Simulation summary

HfCl4 in P2/c | rev-vdW-DF2 | ΔH_f -2.00 eV/atom [lab value: formation enthalpy = -237 kcal/mol (298 K)]
VMoP2 in P-3m1, No. 164 | AM05 (remark: doubtful: it includes the strain energy of another functional's geometry) | ΔH_f -0.83 eV/atom